| formula | space group | system | functional | remark | result |
|---|---|---|---|---|---|
| Lu2TaNbO8 | C2, no. 5 | SL with (m, n) = (1, 1) | PBEsol | - | volume per atom 11.7 Å^3/atom |
| BaHOCl | P63mc, no. 186 | - | optPBE-vdW | - | effective mass of electrons 0.43 m_e |
| CuCNSe | P63mc, no. 186 | - | PBEsol | - | effective mass of electrons 0.47 m_e |
| YLuBiO2 | Cmmm | 1 + 1 superlattice | r2SCAN | - | DOS within ~0.4 eV of EF 0.112 states/eV per atom |
| MgLa2C2 | I4/mmm, no. 139 | - | PBEsol | - | DOS within ~0.4 eV of EF 0.800 states/eV per atom |
| Zr6Al2BC | R-3m, no. 166 | SL with (m, n) = (2, 2) | r2SCAN | - | density 5.449 g/cm^3; average nearest-neighbor distance 2.464 Å; lattice parameter a 6.456 Å; cell length c 31.61 Å; mean separation ⟨d⟩ between carbon and its 6 closest neighbors 2.264 Å; mean separation ⟨d⟩ between boron and its 6 closest neighbors 2.300 Å |
| CrCoAl | I4mm | - | RPA@r²SCAN | doubtful: it includes the strain energy of another functional's geometry | enthalpy of formation -0.14 eV per atom |
| PtCoO2 delafossite | - | - | SevenNet-l3i5 (machine-learned potential) | - | volume per atom 10.6 Å^3/atom |
| RbScS2 | R3m | - | HSE06 | - | calculated band-gap energy 2.92 eV |
| MnPtNi6 | P4/mmm, no. 123 | SL with (m, n) = (1, 1) | PBEsol+DMFT | - | maximum long-time d-shell magnetic moment in the paramagnetic phase 3.430 Bohr magnetons; max. instantaneous d moment 3.613 Bohr magnetons |
| Ag2Zn2InGa | Pm | - | PBEsol | - | volume per atom 17.2 Å^3/atom |
| Mg2YSi2 | I4/mmm | - | r2SCAN | - | enthalpy of formation -0.41 eV per atom |
| Mn2Rh2Co2AlGa | P-4m2, no. 115 | SL with (m, n) = (1, 1) | PBEsol | - | enthalpy of formation -0.40 eV per atom |
| Y2CS | R3m, no. 160 | - | PBEsol | doubtful: the gap is so narrow that the bands may be inverted | harmonic mean of the directional hole effective masses 0.195 m_e |
| SrPb2 | P-3m1 | - | HSE12s | - | calculated band-gap energy 0.00 eV |
| CrWNi6 | P4/mmm, no. 123 | SL with (m, n) = (1, 1) | r2SCAN | - | density 10.85 g/cm^3; average nearest-neighbor distance 2.473 Å; lattice parameter a 2.533 Å; cell length c 14.03 Å; mean separation ⟨d⟩ between chromium and its 12 closest neighbors 2.482 Å; mean separation ⟨d⟩ between tungsten and its 12 closest neighbors 2.595 Å |
| Nb4Pt | R-3m | - | PBEsol+DMFT | - | maximum long-time d-shell magnetic moment in the paramagnetic phase 0.132 Bohr magnetons; max. instantaneous d moment 1.744 Bohr magnetons; QP mass enhancement 1.108 |
| Rh3Sn | Pm-3m, no. 221 | - | r2SCAN | - | calculated band-gap energy 0.00 eV |
| CsAuSe2 | P4/mbm | - | PBEsol | - | volume per atom 31.6 Å^3/atom |
| Cr2NiB2 | Immm, no. 71 | - | MACE-MPA-0 (machine-learned potential) | - | bulk modulus B 275 GPa |
| LiCuSiS3 | P1, no. 1 | SL with (m, n) = (1, 1) | SevenNet-0 (machine-learned potential) | - | GH 19.22 GPa; polycrystalline Young's modulus (Hill) 51.15 GPa; highest Γ-point phonon frequency of the simulation cell 554.2 cm⁻¹; Poisson's ratio νH in the Hill approximation 0.331; longitudinal acoustic velocity (polycrystalline average) 5.109 km s⁻¹; polycrystalline transverse sound velocity 2.569 km s⁻¹ |
| NbCo4Cu | F-43m | - | WC | - | magnetic moment per atom 0.43 μB per atom |
| HfTiIr | Imma | - | PBEsol+DMFT | - | maximum long-time d-shell magnetic moment in the paramagnetic phase 0.120 Bohr magnetons; max. instantaneous d moment 1.596 Bohr magnetons; QP mass enhancement 1.078 |
| Hf2ZrTiN2 | Pm | 1 + 1 superlattice | SevenNet-l3i5 (machine-learned potential) | - | θD from elastic constants 334.2 K |